Computed values

CH₃-terminated amorphous SiO₂ (4.1 Si-CH₃ nm⁻²), surface O atom (bonded to 2 Si, and to Al of the adsorbate; 2.3 Å below the adsorbate-free surface's top heavy atom) beside intact adsorbed AlMe2(OiPr), coverage 0.69 × 10¹⁴ cm⁻² by r2SCAN+rVV10 (remark: one small patch, and a learned potential made the glass) => minimum bond distance r_min(O–Si) 1.64 angstrom, maximum O–Si bond length 1.87 angstrom, O–Al bond length to the adsorbate 1.85 angstrom